Calculated properties

With r2SCAN+rVV10//rev-vdW-DF2, we obtain for the reaction Rh(Me-amd)(CO)2* → Rh(CH3NC(CH3)NCH2)(CO)2* + H* on Rh(111) precovered with 23.5 B per nm² (1.57 nm² cell, Me-amd: N,N'-dimethylacetamidinate) (remark: this method puts whole depositions too far uphill; the surface itself rearranges; an adsorbed state may be short-lived; the layer rearranges into a lower form than its reference; the layer has a lower arrangement that the search missed; the search may have missed a lower arrangement of the layer; the slab's lower magnetic state isn't used) a reaction energy (each species adsorbed separately) of -1.24 eV.
Calculations on near-interfacial oxygen vacancy in the HfO<sub>2</sub>/Si(001) system (1.0 Å into the amorphous HfO2 from interface 2, the lower (001) face of Si against HfO2, total charge 0, reaction: the O vacancy + H2 → 2 H on its cations) with r2SCAN + harmonic transition-state theory (remark: one path at one site in one model; the H2 is bound to the site; may include a change elsewhere in the stack; only H's modes are counted; no tunnelling; not checked against measurements) yield a kinetic isotope effect on the reverse rate, hydrogen over deuterium (at 125 °C) of 1.9 and a kinetic isotope effect on the reverse rate, hydrogen over deuterium (at 400 °C) of 1.6.
Calculations on the band of the umbrella of CH3 bonded to Si (3 modes per cell) at the reacting site after the step SiMe3(NMe2) → SiMe3* + NMe2* on θ_O = 0.5 ML on W(110), threefold hollow sites, (2×1) (computational cell 1.1 nm² in area) with r2SCAN+rVV10 (remark: such values missed their lab check in r2SCAN+rVV10; the product may have lower forms) yield a harmonic wavenumber (intensity-weighted mean) of 1271 cm-1 and a harmonic wavenumber with D in place of H of 999 cm-1.
Calculations on F on O's site next to P on Si's site in HfSiO4 (I41/amd) (charge +1, spin 1/2, about Cs symmetry, nucleus: O with 1 Si at 1.65 Å and 2 Hf at 2.16 to 2.24 Å, 2.57 Å from the atom with the most spin) with hybrid DFT (HSE06) (remark: this charge is never the stable one) yield a net p spin on the atom (in its PAW sphere) of 0.046 electrons.
With rev-vdW-DF2, we obtain for the band of the bend of OH bonded to two Hf (the 3rd highest in wavenumber of 3 such; one mode per cell) at the reacting site before the step O-H* + SiMe3(NMe2) → O-SiMe3* + HNMe2 on OH-terminated amorphous HfO<sub>2</sub> (6.7 OH nm⁻²) (computational cell 1.2 nm² in area) (remark: such values missed their lab check in r2SCAN+rVV10; one small patch, and a learned potential made the glass) a harmonic wavenumber of 741 cm-1.
With PW6B95-D3(BJ) on a saddle from the learned potential OrbMol-v2, we obtain for gas-phase silyl group transfer between ZrF<sub>4</sub> and Si<sub>2</sub>Cl<sub>6</sub> producing Zr(SiCl<sub>3</sub>)F<sub>3</sub> and SiCl<sub>3</sub>F (remark: not checked against measurements; DFT didn't confirm this saddle) a transition-state electronic energy relative to the separated reactants (singlet path) of 139.5 kJ/mol.
Calculations on Cl-doped amorphous Ga-Zn-O (one Cl_O, Ga:Zn = 5:1) (at E<sub>F</sub> = E<sub>CBM</sub>, against ½Cl<sub>2</sub> and ½O<sub>2</sub>) with DD-PBE0 (remark: a learned potential made the glass; not checked against measurements) yield a standard deviation over sites of the formation energy (charge +1) of 0.61 eV and a standard deviation over sites of the formation energy (charge -1) of 0.80 eV.
Calculations on the aqueous cleavage of the Si-Si bond of SiH2-SiH2 in the ring SiH2(SiH2)5 (a cluster model of amorphous silicon) by HF2⁻ (3 further explicit waters, etchant at 1 mol/L, associative path) with r2SCAN-D4/SMD//B3LYP-D4 (remark: this method missed its lab check) yield a Gibbs energy barrier at 25 °C (largest rise from the reactants or any minimum reached first) of 95.1 kJ/mol and a log10 of the Eyring rate per bond in s⁻¹ (25 °C, 1 mol/L of etchant) of -3.9.
With DD-PBE0 on HSE06 geometries, we obtain for chromium at the aluminum position in wurtzite AlN (charge +2, spin 1/2, about Cs symmetry, nucleus: Al with 4 N at 1.87 to 1.97 Å, 3.16 Å from the atom with the most spin, mean of 2 alike) (remark: the isotropic part lacks core polarization) an isotropic ²⁷Al hyperfine coupling a of 12.8 MHz and an axial ²⁷Al hyperfine coupling b (A∥ = a + 2b) of 1.42 MHz.
Calculations on the etch step (*Ge)2(*GeH)Si(OH) + H2O(g) → (*Ge)(*GeH)Si(OH)2 + *GeH (H2O breaking the Si-Ge back bond) on (100)-oriented Si<sub>0.5</sub>Ge<sub>0.5</sub> with every surface dimer passivated as Si–OH and Ge–H, on alternate sides of the dimer row (reacting Si: initial d(Si-O) = 1.66 Å, d(Si-Ge) = 2.38, 2.39, 2.46 Å, 2.39 Å bond broken, 1.22 nm² supercell) with r2SCAN+rVV10 (remark: this method missed its lab check on barriers; one random arrangement of the alloy) yield an activation barrier (from the adsorbed state) of 1.48 eV, a transition-state energy (relative to the separated reactants) of 0.81 eV and a reverse barrier of 1.30 eV.
With PW6B95-D3(BJ)//ωB97X-D3(BJ), we obtain for the gas-phase abstraction Pt(MeCp)(CH3)3 + Br → Pt(cyclo[C(CH2)CHCHCHCH])(CH3)3 + HBr (remark: the same calculation in ωB97M-V missed its lab check on transition metals' reaction enthalpies) a reaction enthalpy at 298 K of 15.5 kJ/mol.
Calculations on the reaction Al(CH3)3(g) → Al(CH3)2* + CH3* (dissociative adsorption; the two halves go to neighbouring atoms of two dimers in one row) at whichever two nearby dimer atoms give the lowest path (bare Si and bare Si) on (2×1) reconstruction of clean Si(001) (simulation box cross-sectional area: 2.36 nm2) with r2SCAN+rVV10 (remark: a state with two lone dangling bonds may have a lower, spin-polarized form) yield a change in the cell's outward dipole (with the products adsorbed, from the surface before the step) of 0.45 e Å.